Computed values

* Pt9PdZr2 [P4/mmm, no. 123]: DFT (r2SCAN) reflectance (450 nm) 57 %, reflectance (550 nm) 62 %, reflectance (633 nm) 66 %, reflectance (650 nm) 66 %
* Zn6Ni6Sr [Immm, no. 71]: DFT (r2SCAN) reflectance (450 nm) 50 %, reflectance (550 nm) 59 %, reflectance (633 nm) 64 %, reflectance (650 nm) 65 %
* TiHf5C6 [C2/m, no. 12]: DFT (r2SCAN) reflectance (450 nm) 39 %, reflectance (550 nm) 43 %, reflectance (633 nm) 45 %, reflectance (650 nm) 46 %
* Nb3TiC2As2 [P3m1, no. 156]: DFT (r2SCAN) reflectance (450 nm) 48 %, reflectance (550 nm) 50 %, reflectance (633 nm) 55 %, reflectance (650 nm) 55 %
* Al4Zn2Sr3 [C2/m, no. 12]: DFT (r2SCAN) reflectance (450 nm) 51 %, reflectance (550 nm) 53 %, reflectance (633 nm) 56 %, reflectance (650 nm) 55 %
* PdNdSb [P6_3/mmc, no. 194]: DFT (r2SCAN) reflectance (450 nm) 37 %, reflectance (550 nm) 46 %, reflectance (633 nm) 51 %, reflectance (650 nm) 51 %
* Pd2Ir2La3Ge4 [Immm, no. 71]: DFT (r2SCAN) reflectance (450 nm) 41 %, reflectance (550 nm) 39 %, reflectance (633 nm) 45 %, reflectance (650 nm) 46 %
* Pd4CaGe2 [P4_2/mnm, no. 136]: DFT (r2SCAN) reflectance (450 nm) 55 %, reflectance (550 nm) 60 %, reflectance (633 nm) 66 %, reflectance (650 nm) 66 %